Computed values

Within DFT (r2SCAN), IrSc2Sn [P4/mmm, no. 123] is found to have a principal component of the electric field gradient at the iridium site of 3.16 ×10²¹ V/m² and a ηQ(Ir) of 0.00.
Within r2SCAN with spin–orbit coupling, FeGa3Ni2 [P4/mmm, no. 123] is found to have an orbital magnetic moment of iron with spins along c of 0.057 Bohr magnetons and a m_orb(Fe) for M ∥ b of 0.063 Bohr magnetons.